First-principles data

## half-Heusler ZrPtSn, (110)-oriented surface, ZrPtSn-terminated, with ZrPtSn beneath, from the bulk band edges
r2SCAN meta-GGA results
E<sub>vac</sub> − E<sub>VBM</sub>: 4.6 eV